{"formula": "yttrium copper aluminum silicide (Y3CuAl3Si2)", "sg": "P31m", "case": "aluminum-site tin, 1 in 9", "xc": "PET-OMat-S (machine-learned potential)", "substitution energy E_sub [eV]": 0.53}
{"formula": "lanthanum iridium oxide (LaIrO4)", "sg": "P21/c", "case": "(0 0 1) surface, 7.4 Å film", "xc": "BLYP", "work function φ [eV]": 3.95}
{"formula": "PtCu4Ga", "sg": "P-3m1", "case": "(11-20) surface, 8.3 Å film", "xc": "optB88-vdW", "work function φ [eV]": 4.96}
{"formula": "intermetallic YPdGa(0 0 1) surface", "sg": "Pnma", "case": "7.5 Å film", "xc": "DFT-PBEsol", "work function φ [eV]": 3.29}
{"formula": "hafnium nickel arsenide (Hf3Ni4As4)", "sg": "P1", "xc": "r2SCAN+SOC", "density of states N(E) averaged over approximately EF ± 0.4 eV [states/eV per atom]": 0.322}
{"formula": "intermetallic TiTaNb", "sg": "I4mm", "xc": "MGGAC", "density of states N(E) averaged over approximately EF ± 0.2 eV [states/eV per atom]": 1.764, "mean Fermi speed [10⁵ m/s]": 3.242}
{"formula": "TaPd3", "sg": "Pmmn", "case": "(100) surface, 9.1 Å film", "xc": "r2SCAN+SOC", "work function φ [eV]": 4.80}
{"formula": "zirconium tantalum nitride (ZrTa2N)", "sg": "P4/nmm", "case": "nitrogen-site oxygen, 1 in 8", "xc": "hybrid DFT (HSE06)", "density of states N(E) averaged over approximately EF ± 0.4 eV [states/eV per atom]": 0.493}
{"formula": "rubidium hafnium chloride", "case": "film with its surfaces parallel to the (10-11) planes, about 12 Å thick ({111} on the underlying cubic axes), with Cs for the outermost Rb", "xc": "hybrid DFT (HSE06)", "CBM depth below vacuum [eV]": 2.03}
{"formula": "Te4O9", "sg": "R-3", "xc": "DFT-PBEsol", "remark": "doubtful: it includes the strain energy of another functional's geometry", "formation energy [eV/atom]": -0.81}
{"formula": "GeSi2", "sg": "I41/amd", "case": "(110) surface, 5.5 Å film, hydrogen-capped", "xc": "HISS", "remark": "doubtful: the cells may differ in a second way, such as a distortion that only some of them made, so their differences needn't come from the stated change", "computed lowest direct bandgap [eV]": 2.953}
{"formula": "barium chromate(1 1 0) surface", "sg": "I41/amd", "case": "5.6 Å film", "xc": "SCAN+rVV10", "remark": "doubtful: it includes the strain energy of another functional's geometry", "γ_surf [J/m²]": 0.46}